K3NaMo2O8 (#15)
functional: BSE on r2SCAN
X-ray linear dichroism (XLD) at the oxygen K edge: 2.52 Mb
BSE core-exciton binding energy of the first O K-edge peak: 3.8 eV

TlLaTe2 (R-3m), (0001) surface
functional: r2SCAN+rVV10
E_surf: 0.30 J/m2

GdAgSn (#186)
functional: r2SCAN
fraction of the positive contribution to thermal expansion canceled by modes with negative Grüneisen parameters at 300 K (r2SCAN): 0.00 %
direction-averaged CLTE at 300 K (full QHA with r2SCAN): 14.3 ppm/°C
Eα² at 300 K (Young's modulus E, mean linear CTE α from r2SCAN): 19.6 J/(m³ K²)

Ba2MnV2O8(OH) (#11)
functional: HSE06
remark: without scattering by spins
aa component of the lattice thermal conductivity tensor at 300 K (phonon Boltzmann equation, DFT-HSE06): 1.09 W/m-K
lattice contribution to the thermal conductivity along b at 300 K (Boltzmann transport, HSE06 hybrid functional): 1.38 W/m-K
BTE-predicted c-direction phonon thermal conductivity κ_ph at 300 K in HSE06: 1.20 W/m-K
mean lattice contribution to the thermal conductivity at 300 K with all elements monoisotopic (Boltzmann equation, HSE06): 1.20 W/m-K
lattice thermal conductivity (LTC) along the highest-LTC direction, HSE06-BTE, 300 K: 1.38 W/m-K

Nd4ZnTe3 (#65)
functional: r2SCAN+rVV10
principal plasma energy ratio ħω_p,mid/ħω_p,max: 0.81
flat-surface absorptance averaged over the solar spectrum: 55 %

Sc4SbS2 (#63)
functional: r2SCAN+rVV10
E_form: -1.61 eV/atom

FeGaAl (#107)
functional: r2SCAN
calculated band gap: 0.00 eV

Cr3SiB4 (Pmmm), wavelength: 633, thickness: 10
functional: PBEsol
smallest principal value of ħω_p: 3.03 eV
principal plasma energy ratio ħω_p,mid/ħω_p,max: 0.89
spectral reflectance at 633 nm: 58 %
−ε_1/ε_2 at 633 nm: 0.00
CIELAB lightness: 80
a* value: -3

Sr2ZnSi2O7 (P-421m)
functional: r2SCAN0
net magnetization: 0.00 Bohr magnetons per atom

alpha-SrSiO3
functional: r2SCAN
high-frequency dielectric constant ε_∞ (r2SCAN): 2.64

Ga4SnSb2Te (#121)
functional: r2SCAN+rVV10
density: 5.50 g cm⁻³
decomposition energy ΔE_d (compound minus competing phases): 20 meV atom⁻¹
cohesion energy: 3.13 eV/atom

Mn5Co (#65)
functional: r2SCAN
E_form: -0.06 eV/atom